DFT results

TlPaO3 (Pm-3m) by r²SCAN => net moment 0.00 μB per atom
AuCu3-type Pd3Sc, H_i center by r²SCAN => binding energy of one added H atom 0.31 eV, volume that one added H atom takes up 2.3 Å³, change of the cell's net moment with one H atom added 0.00 μB
TaCo2Te2 (Pnma) by r²SCAN+rVV10 => density 9.31 g/cm³, energy above competing phases 52 meV/atom, cohesive energy 4.92 eV/atom, states at Fermi level 0.29 per eV per atom
MgIn2S4 (Imma) by LDA => energy of formation -0.88 eV per atom
Al2Sr3P4 (C2/c), gap: HSE06, wavelength: 589, thickness: 500 by an independent-particle absorption spectrum (r²SCAN, shifted to HSE06's gap) => calculated height of the onset of absorption above the band gap 0.60 eV, refractive index at 589 nm 3.04, birefringence at 589 nm 0.136
HgAg2SiTeSe3 (Cm) by HSE06 => calculated least direct gap 0.86 eV
Sr2FeIrO6 (P-1), (111) surface by r²SCAN => work function 3.50 eV
(001) NiHf3Ge3 surface (C2/m), non-spin-polarized by r²SCAN => work function 3.99 eV